First-principles data

* NbCrGaC in P63mc: r²SCAN density of states within about 0.2 eV of the Fermi level 0.614 states/eV per atom, shear modulus (Hill average) 104.1 GPa, Young's modulus (Hill average) 263.2 GPa, elastic constant C11 298.7 GPa, elastic constant C12 96.91 GPa, elastic constant C13 150.0 GPa
* Fe2Pt2Pd5 in C2/m: r²SCAN density of states within about 0.2 eV of the Fermi level 0.659 states/eV per atom, spin polarisation near the Fermi level -40.92 %, largest spin moment on one atom 3.504 μB
* BaSr2Cu in R-3m, (11-20)-oriented surface, 10.9 Å film: r²SCAN+SOC density of states within about 0.2 eV of the Fermi level 1.286 states/eV per atom
* Ta5Te2 in I4/mmm: rev-vdW-DF2 density of states within about 0.2 eV of the Fermi level 0.727 states/eV per atom
* Cu2Sb3 in R-3c, (10-11)-oriented surface, 14.0 Å film: GGA-PBEsol density of states within about 0.2 eV of the Fermi level 0.432 states/eV per atom
* TaV2Ru in F-43m: r²SCAN+SOC density of states within about 0.2 eV of the Fermi level 0.639 states/eV per atom, mean Fermi velocity 4.316 10⁵ m/s
* brannerite UTi2O6, (010)-oriented surface, 7.5 Å film: GGA-PBEsol (remark: doubtful) density of states within about 0.2 eV of the Fermi level 0.588 states/eV per atom, spin polarisation near the Fermi level 98.34 %
* Ag2Cu in Fmmm, (110) surface, 7.6 Å film: GGA-PBEsol density of states within about 0.2 eV of the Fermi level 0.291 states/eV per atom
* Au3SnBi3 in R-3, (10-11) surface, 13.6 Å film: HSE density of states within about 0.2 eV of the Fermi level 0.344 states/eV per atom
* Ti3Mo2Al in P4/mmm, (101) surface, 12.1 Å film: r²SCAN density of states within about 0.2 eV of the Fermi level 1.009 states/eV per atom
* Sc2PdSi2 in P4/mbm, (100)-oriented surface, 12.6 Å film: HSE density of states within about 0.2 eV of the Fermi level 0.474 states/eV per atom
* B2 ScPt in Pm-3m, (110) surface, 6.9 Å film: r²SCAN+SOC density of states within about 0.2 eV of the Fermi level 0.614 states/eV per atom
* NbCo in Pnma, (001)-oriented surface, 10.0 Å film: LDA density of states within about 0.2 eV of the Fermi level 0.863 states/eV per atom
* RuRh2Pt in I4/mmm: LDA density of states within about 0.2 eV of the Fermi level 1.141 states/eV per atom, mean Fermi velocity 4.624 10⁵ m/s
* Pd5Ge in C2/m, (110) surface, 4.4 Å film: r²SCAN density of states within about 0.2 eV of the Fermi level 0.745 states/eV per atom
* tetragonal rutile VO2, (101)-oriented surface, 4.8 Å film: WC density of states within about 0.2 eV of the Fermi level 0.232 states/eV per atom, spin polarisation near the Fermi level 99.96 %, largest spin moment on one atom 1.041 μB
* V2Co2Au in P4/mbm, (100)-oriented surface, 13.6 Å film: HSE density of states within about 0.2 eV of the Fermi level 0.546 states/eV per atom
* TiCuGeSi in P4/nmm: GGA-PBEsol density of states within about 0.2 eV of the Fermi level 0.503 states/eV per atom
* Mn2AlSi, (100) film, about 8 Å thick (on the ordered crystal's own axes), with Zn for the outermost Al: HSE density of states within about 0.2 eV of the Fermi level 0.294 states/eV per atom, spin polarisation near the Fermi level -41.41 %, largest spin moment on one atom 3.722 μB
* La2Pd2Ge in P4/mbm: HSE density of states within about 0.2 eV of the Fermi level 0.501 states/eV per atom
* YSc2Te4, (001) film, about 13 Å thick (on the ordered crystal's own axes): HSE12s density of states within about 0.2 eV of the Fermi level 0.457 states/eV per atom
* InGeTe3 in P21/m, (100) surface, 11.1 Å film: GGA-PBEsol density of states within about 0.2 eV of the Fermi level 0.403 states/eV per atom
* Zr6PdSe2, (10-10) film, about 13 Å thick (on the ordered crystal's own axes), with Sn for the outermost Zr: HSE density of states within about 0.2 eV of the Fermi level 0.384 states/eV per atom
* Ba3Pt7Ga2 in C2/m, (100) surface, 13.8 Å film: SOGGA density of states within about 0.2 eV of the Fermi level 0.444 states/eV per atom
* Au2Cu2SnBi in I4mm: r²SCAN density of states within about 0.2 eV of the Fermi level 0.301 states/eV per atom
* TaNiAl2 in P4/mmm, (110)-oriented surface, 6.0 Å film: HSE density of states within about 0.2 eV of the Fermi level 0.497 states/eV per atom
* TiPt3 in I4/mmm, (100)-oriented surface, 7.8 Å film: r²SCAN density of states within about 0.2 eV of the Fermi level 0.795 states/eV per atom
* TiV2N in P4/nmm: r²SCAN density of states within about 0.2 eV of the Fermi level 0.741 states/eV per atom
* Ag4Zn in C2/m, (110)-oriented surface, 10.2 Å film: vdW-DF3-opt2 density of states within about 0.2 eV of the Fermi level 0.326 states/eV per atom
* BaLaPd2Ga2 in P-3m1, (11-20) surface, 9.0 Å film: GGA-PBEsol (remark: doubtful) density of states within about 0.2 eV of the Fermi level 0.741 states/eV per atom
* Ir4Ni5 in I4/mmm, (110)-oriented surface, 11.0 Å film: r²SCAN-L density of states within about 0.2 eV of the Fermi level 1.670 states/eV per atom
* Fe3PdNi6 in P21/m, (100)-oriented surface, 12.6 Å film: r²SCAN density of states within about 0.2 eV of the Fermi level 0.770 states/eV per atom, spin polarisation near the Fermi level -60.91 %, largest spin moment on one atom 3.236 μB